Pt₄BSi (C2/m) was studied in r²SCAN-L, where its calculated band gap equals 0.00 eV.